Computed values

4H-SiC (P63mc), Te on C's site, 4H polytype, quasi-cubic (k) C site, neutral, averaged over directions by HSE06 (partly with r2SCAN force constants) + T-matrix and Boltzmann transport (remark: the same calculation in r2SCAN missed its lab check; rough, as it's largely extrapolated to long waves; from a small supercell, whose images affect the defect strongly) → phononic thermal conductivity at room temperature with 1 × 10²¹ defects per cubic centimetre 44.6 W/(m·K)